CsRbMg₄Hg₄As₆ [#69]
functional: HSE
average distance between Rb and its 20 nearest neighbours: 4.157 Å